First-principles data

a Si dangling bond (backed by three Si) with N in place of the Si near the interface of SiO2 on Si(001), 0.8 Å into the Si from interface 2 / TASK (remark: one site in one model; shallow levels aren't counted) / q(E$_{F}$ = E$_{VBM}$), Si 0.00 e / stable charge state with the Fermi level at the conduction band minimum of Si -1 e
O vacancy with 2 H atoms added near the interface between HfO$_{2}$ and Si(001), 2.7 Å into the amorphous HfO2 from interface 1, the upper (001) face of Si against HfO2 / HISS (remark: one site in one model; shallow levels aren't counted; the passivant doesn't stay bonded at the defect) / q(E$_{F}$ = E$_{VBM}$), Si 4 e / stable charge state with the Fermi level at the conduction band minimum of Si 0.00 e
vacant O site near the interface of the HfO$_{2}$/SiO$_{2}$ stack on the (110) face of Si, 0.1 Å into the amorphous HfO2 from interface 2, the first interface of SiO2 with HfO2, at a site bonded to 2 Hf + 1 Si / r2SCAN (remark: one site in one model; shallow levels aren't counted; a nearby site is lower; a lower state of another sort isn't counted; a lower structure may be missing) / q(E$_{F}$ = E$_{VBM}$), Si 2 e / stable charge state with the Fermi level at the conduction band minimum of Si 0.00 e
a regular Si-Si bond with added H and F near the interface of Si4O5N2 on Si(001), 1.0 Å into the Si from interface 1 / HSE06 (remark: one site in one model; shallow levels aren't counted) / q(E$_{F}$ = E$_{VBM}$), Si 2 e / stable charge state with the Fermi level at the conduction band minimum of Si 0.00 e